First-principles data

Calculations on a free film of brookite (Pbca) TiO2 (with water at a chemical potential of -1.0 eV from a free molecule's energy at 0 K, from bulk and surface energies alone) with one-shot HSE06 on r2SCAN+rVV10 orbitals and geometries (remark: the same calculation in r2SCAN+rVV10 missed its lab check; probably wrong, as the bulk phases come out in the wrong order) yield a thickness above which it is more stable than the rutile (P42/mnm) phase (at that phase's density) of 2.5 nm.